When BiNO2F6 (#65) (at 3 GPa) is calculated with HSE06+D3 (remark: without LO-TO splitting), the highest-frequency Γ mode without LO–TO splitting is 2612 1/cm.

When La2LiCuZn4 (#38) is calculated with vdW-DF-cx, the theoretical band gap is 0.00 eV.